GGA-PBEsol predicts that the (100) AlCo₂U₂ surface [P4/mbm] (thickness t = 7.0 Å) has a ⟨d_NN⟩ of 2.535 angstrom, a geometric slab thickness excluding atomic radii of 5.688 angstrom and a shortest interatomic distance of 2.470 angstrom. GGA-PBEsol gives substitutional O on the N site (O_N) in Y₄N₃ [Pm-3m] (substitution level 1/24) (remark: doubtful) an energy of substitution of -2.73 eV. DFT-LDA gives ordered In₀.₅Ga₀.₅As [R-3m] a calculated band gap E_g of 0.00 eV. Measurements on In0.5Ga0.5As (alloy, F-43m) find a band gap of 0.81 eV. DFT-LDA gives neutral interstitial H (Hᵢ) in Ga₆NP₂As₃ [C2] (pure-element reservoirs, 36-atom supercell) (remark: doubtful: it includes the strain energy of another functional's geometry) a defect formation enthalpy ΔH_f of 0.17 eV. GW (G0W0@r2SCAN) gives substitutional Ni on the S site (Ni_S) (site 3 of 3) in TiS₃ [P2₁/m] (substitution level 1/24) a calculated maximum gap around the Fermi energy of 1.152 eV and a calculated electronic gap between occupied and empty levels of 1.152 eV. In experiments on undoped TiS3 (P21/m), the band gap is 1.3 eV. PET-OMat-S (machine-learned potential) predicts that Ag₄SrGe₂ [Cmmm] (remark: without LO-TO splitting) has a highest Γ-point phonon frequency of 187 1/cm. PET-OMat-S (machine-learned potential) gives ZnPt₃V₂ [P4/mmm] an average volume per atom of 14.4 Å3/atom. r²SCAN predicts that a neutral Ge vacancy defect (Vac_Ge) in Pd₂Ge [I4/mmm] (supercell of 24 atoms) has a mean outward NN displacement Δr around the defect of -0.041 angstrom and a largest displacement of a host atom of 0.041 angstrom.